Simulation summary

- Rb(AsF3)(BF4) (P1): DFT-HSE06 calculated minimum direct band gap 7.82 eV
- orthorhombic PbIF (Pnma): r²SCAN+rVV10 magnetic moment 0.0 μ_B/atom
- Hf2O (P-3m1): PET-OMAD, quasi-harmonic to first order (on a structure that the potential relaxed and DFT didn't) average linear thermal expansion coefficient at 300 K (machine-learning potential) 9.8 ×10⁻⁶ K⁻¹, MLIP-predicted mode-averaged Gruneisen parameter at T = 300 K 1.93, lattice thermal expansion coefficient (1/a)(da/dT) at 300 K with an ML potential 5.7 ×10⁻⁶ K⁻¹, αb (300 K, MLIP) 5.7 ×10⁻⁶ K⁻¹, MLIP-predicted c-axis CTE at 300 K 17.9 ×10⁻⁶ K⁻¹
- monoclinic Zn2SeCl2 (C2): r²SCAN+rVV10 magnetic moment 0.0 μ_B/atom
- rock salt YbO: r²SCAN+rVV10 heat of formation -3.3 eV atom⁻¹
- orthorhombic ThZnC (Cmcm): DFT-r2SCAN heat of formation -0.3 eV atom⁻¹
- monoclinic Cs6W2MoO12 (C2/m): r²SCAN, of the electrons alone, at long wavelengths RI 1.638, birefringence 0.028
- SrH (P-3m1): DFT-r2SCAN ρ 2.83 g/cc, energy above the convex hull of competing phases 68 meV atom⁻¹, cohesive energy of the solid 2.49 eV atom⁻¹, total DOS at the Fermi energy 0.51 per eV per atom